formula, space group, case, theory, remark, relative energy vs. Immm ordering [meV per atom]
sodium indium bromide (NaIn2Br3), C2/m, "ordered, space group C2, 50% unlike pairs", SCAN, doubtful: it includes the strain energy of another functional's geometry, 0.548
Hf2SnGeO8, Pmmn, -, TPSS, doubtful: it includes the strain energy of another functional's geometry, 25.76
Ba6Au3Sb2As, C2/m, ordered C2/m structure, HISS, doubtful: it includes the strain energy of another functional's geometry, 0.216
Sr2CaMgCl8, Cmmm, -, PBEsol, -, -2.071
sodium gallium iodide (Na2GaI3), C2/c, -, LDA, doubtful: it includes the strain energy of another functional's geometry, -0.474
Y3PS2, C2/m, ordered C2/m structure, vdW-DF2, doubtful: it includes the strain energy of another functional's geometry, -0.888
silver tin selenide (AgSn2Se3), C2/c, -, WC, doubtful: it includes the strain energy of another functional's geometry, 7.865
BaSr2S3, C2/c, -, revPBE0, doubtful: it includes the strain energy of another functional's geometry, -0.376
MgNi2O3, C2/m, -, PBEsol, doubtful: two programs disagree under PBEsol, -60.13
barium strontium gold oxide (Ba3SrAu2O), P1, -, PBEsol, doubtful, 8.942
CdSr2O3, C2/c, -, r2SCAN, -, 0.982
barium strontium oxide (BaSr2O3), Immm, ordered Imm2 structure, r2SCAN+D4, -, 0.000